Calculated properties

formula	symmetry	method	result
PuIn2Cs3Br9	C2/m, No. 12	r2SCAN+U	5f-projected electron count per Pu site in the occupied bands 5.3; centre of gravity of the occupied Pu 5f states with respect to the Fermi energy -1.72 eV; 4p-projected electron count per Br site in the occupied bands 5.4; centre of gravity of the occupied Br 4p states with respect to the Fermi energy -3.30 eV
C15H14INO	P21	r2SCAN+rVV10 shifted to the HSE06 gap	RI at 589 nm (vibration direction 39° from a) 1.77; refractive index along the b axis at 589 nm 1.96; index of refraction at 589 nm for light polarized 51° from the c-axis 2.18
Mn9Zr2Sc	C2, No. 5	r²SCAN	shear modulus 62.2 GPa; modulus of elasticity in tension 144 GPa; negative ratio of transverse to axial strain 0.16; ρ 6.06 g/cc; bulk modulus of elasticity 69.5 GPa; Ranganathan–Ostoja-Starzewski anisotropy index 0.07
Zn6AuPt	R-3m, No. 166	r²SCAN	formation enthalpy -0.23 eV atom⁻¹